Computed values

crystal  symmetry  system  method  remark  result
δ3-MoN  -  Ge atom occupying a Mo lattice site (Ge_Mo) (site 1 of 2), on 1 of 16 sublattice sites  DFT (LDA)  -  density of states within about 0.4 eV of the Fermi level 0.458 states/eV per atom
NiTi4Zn(101)  P4/mmm  t_film = 11.4 Å  DFT-HSE06  doubtful: it includes the strain energy of another functional's geometry  surface energy 2.26 J/m²
Cd3PbSSe3  Pmm2  neutral Se-on-Pb antisite (Se_Pb), 32-atom supercell  OFR2  -  calculated widest gap near the Fermi level 1.156 eV; calculated gap between filled and empty levels 1.156 eV
Pt2RhZn  -  slab model of the (100) surface, approximately 8 Å in thickness, {110}-oriented with respect to the parent tetragonal axes  DFT-r2SCAN  -  density of states within about 0.2 eV of the Fermi level 0.850 states/eV per atom; spin polarisation near the Fermi level 6.69 %; largest spin moment on one atom 0.429 μB
BaPdTe  -  slab model of the (110) surface, thickness ≈ 11 Å, indices referred to the ordered cell  HISS  -  calculated band gap 1.28 eV
CN3Ti8  P-4m2  S atom occupying a N lattice site (S_N) (site 1 of 2), on 1 of 6 sublattice sites  DFT (LDA)  -  density of states within about 0.4 eV of the Fermi level 0.572 states/eV per atom
BiSbSe2Te  R3m  2D form, layer count 2  r2SCAN+D3(BJ)  -  cleavage energy 0.33 J/m²
La4Ni3Pb4  R3  Sr substituting for La (7-fold site), 1 in 12  DFT-HSE06  -  substitution energy 0.52 eV